First-principles data

| Formula | Symmetry | System | experimental value | Method | Remark | Result |
|---|---|---|---|---|---|---|
| NaAgO | Cmme | neutral Ag interstitial, 24-atom cell, from the pure elements | - | vdW-DF-cx | doubtful: it includes the strain energy of another functional's geometry | defect formation energy 2.9 eV |
| Li8NbO6 | R-3 | S substituting for O, 4.17% S | - | HSE06 | doubtful: the cell isn't fully relaxed | electronic DOS in a window of about ±0.4 eV centered on the Fermi energy 0.152 states/eV per atom |
| tetragonal SrMgPdGe2 | I-4m2 | (100) face, 4.3-Å-thick slab | - | HSE12s | - | work function 2.9 eV |
| tetragonal SrNiSiN | P4/nmm | - | - | r2SCAN | - | electronic DOS in a window of about ±0.2 eV centered on the Fermi energy 0.360 states/eV per atom |
| monoclinic Co2Fe2PdPtNi2 | P2/m | - | - | PBEsol | - | average bond length from Pt to its 12 closest atoms 2.566 Å |
| monoclinic RbTlIn2Cl4 | P2/m | - | - | PBEsol | - | cell volume per atom 32 Å3/atom |
| orthorhombic Sr4PdZn3 | Pmm2 | - | - | r2SCAN | - | length of lattice vector a 4.527 Å; length of lattice vector b 4.548 Å; c-axis length 11.78 Å |
| monoclinic Sb4SeTe5 | Cm | neutral tellurium monovacancy (V_{Te}) (site 2 of 5), 30-atom cell, chemical potentials of the pure elements | - | rVV10 | - | defect formation energy 1.5 eV |
| orthorhombic Sc4SbP2S | Cmmm | - | - | r2SCAN | - | average bond length from P to its 6 closest atoms 2.718 Å |
| monoclinic HfTiSe4 | C2/m | 2D form, 2 ML | - | HSE06+D3(BJ) | - | electron affinity 5.2 eV |
| rhombohedral Y2TeS | R3m | tellurium-site selenium (Se_{Te}), site fraction 1/13 | - | HSE06 | doubtful: the average over energy may be far from the value at the Fermi level itself, and can even change the other way | electronic DOS in a window of about ±0.4 eV centered on the Fermi energy 0.239 states/eV per atom |
| MgZn2Te3 | C2221 | (110) surface, 5.9 Å film | - | r2SCAN | - | surface energy σ 0.3 J/m^2 |
| hexagonal Ga3AlSe4 | P6_3mc | neutral selenium monovacancy (V_{Se}) (site 2 of 4), 48-atom supercell | - | r2SCAN+D3(BJ) | - | avg. 1NN radial relaxation around the defect (+ outward, − inward) -0.325 Å; maximum atomic displacement in the host lattice 0.326 Å |
| trigonal CsScMnBr6 | P312 | - | - | PBEsol+DMFT | - | maximum dynamically screened moment of a d shell in the paramagnetic state 4.874 μB; instantaneous d-shell moment (maximum over sites) 4.887 μB |
| triclinic Ga6AlSb7 | P1 | neutral gallium monovacancy (V_{Ga}) (site 4 of 6), 28-atom supercell | - | r2SCAN | - | theoretical max. energy gap near EF 0.461 eV; theoretical HOMO-LUMO gap 0.000 eV |
| Nb5Pt4Cu | P4/mmm | - | - | PBEsol | - | heat of formation -0.5 eV atom⁻¹ |
| orthorhombic BaPd2Cd | Pmmn | - | - | r2SCAN | - | length of lattice vector a 4.624 Å; length of lattice vector b 7.422 Å; c-axis length 5.966 Å; density 7.505 g cm⁻³; average nearest-neighbor distance 2.837 Å; average bond length from Pd to its 10 closest atoms 3.046 Å |
| Ag2CuAl2 | R3m | Ni substituting for Cu, 1 in 7 | - | HSE06 | doubtful: it includes the strain energy of another functional's geometry | substitution energy E_sub -0.2 eV |
| monoclinic Pt5In | C2/m | (100) face, 9.2-Å-thick slab | - | HSE06 | - | electronic DOS in a window of about ±0.2 eV centered on the Fermi energy 0.706 states/eV per atom |
| monoclinic KVS2O8 | C2/m | neutral hydrogen interstitial (H_{i}), 36-atom supercell | - | r2SCAN | - | maximum atomic displacement in the host lattice 0.392 Å |
| RhPt2B | Pmmn | neutral Pt-on-Rh antisite, 32-atom cell | - | HSE12s | - | electronic DOS in a window of about ±0.4 eV centered on the Fermi energy 0.458 states/eV per atom |
| Hf6NiTe2 | P31m | - | - | PBEsol | - | electronic DOS in a window of about ±0.4 eV centered on the Fermi energy 0.635 states/eV per atom |
| TaMoN | P4/nmm | As substituting for N, 25% As | - | rev-vdW-DF2 | - | electronic DOS in a window of about ±0.4 eV centered on the Fermi energy 0.428 states/eV per atom |
| wurtzite CdO | - | - | CdO (rocksalt, Fm-3m): smallest direct gap = 2.3 eV (optical band gap) | HSEsol | - | theoretical Eg^dir 1.004 eV |